We ran r2SCAN on CoIr5 (Amm2) and found that its shear elastic modulus is 142 GPa, its Young's modulus E is 375 GPa, its Poisson's ratio ν is 0.32, its theoretical density is 20.4 g/cc, its B is 341 GPa and its universal anisotropic index is 0.48.
When Ag6UF12 (R-3) is calculated with r2SCAN, the formation enthalpy is -1.99 eV per atom.
We ran r2SCAN on Ce(CO3)2 (I-42d) and found that its in-plane (ab) hole effective mass is 3.0 m_0 and its hole effective mass along c is 3.6 m_0.
We ran r2SCAN on ZrZn11Al (C2/m) and found that its formation enthalpy is -0.14 eV per atom.
When LiEuUF8 (I-4) is calculated with r2SCAN+U, the europium site moment is 6.08 μB and the uranium site moment is 1.51 μB.
We ran r2SCAN on BaTe4O9 (C2/c) and found that its dE_g/dP is -38.7 meV/GPa, its computed bandgap volume deformation potential αV is 1.25 eV, its computed aV (lowest direct gap) is 0.91 eV and its B is 32.2 GPa.
We ran r2SCAN on Ba3Mg8Ag3 (Immm) and found that its spectral width of the hyperbolic regime is 0.00 eV and its ⟨ε2^inter⟩ (800–2500 nm) is 41.
We ran r2SCAN+rVV10 on RbCaYCl6 (P-31c) and found that its energy above the convex hull is 25 meV per atom, its cohesive energy per atom is 4.36 eV per atom and its theoretical density is 2.44 g/cc.
We ran r2SCAN on Sr2Ca2Au3 (R-3m) and found that its Vzz at the Sr nucleus is -1.07 ×10²¹ V/m², its quadrupole asymmetry parameter for strontium is 0.00, its Sr quadrupolar coupling magnitude is 7.89 MHz, its position of the highest-frequency peak in the strontium NQR spectrum is 1.31 MHz, its Vzz at the Ca nucleus is 1.25 ×10²¹ V/m² and its quadrupole asymmetry parameter for calcium is 0.00.
When Ba3Sb4Se9 (P21/c) is calculated with r2SCAN+rVV10, the distance between the nearest antimony and selenium atoms is 2.58 Å and the distance between the nearest barium and selenium atoms is 3.25 Å.
We ran r2SCAN on CrAg2Au8 (P-1) and found that its absolute value of the spin moment μS at the Cr site (SOC included) is 3.78 μB.
We ran r2SCAN on BiMgO(PO4) (P21/c) and found that its energy above the convex hull is 0.0 meV per atom, its cohesive energy per atom is 5.07 eV per atom, its theoretical density is 5.64 g/cc and its ΔEf with SOC is -2.311 eV per atom.